DFT results

AuAgY2S4 (P-6m2); HSE06; calculated lowest direct bandgap: 3.07 eV; calculated E_g^SOC: 2.68 eV; calculated smallest same-k valence-to-conduction gap with SOC: 2.96 eV
Pu3BaK4O12 (Im-3m); r2SCAN; calculated lowest direct bandgap: 0.58 eV; calculated E_g^SOC: 0.17 eV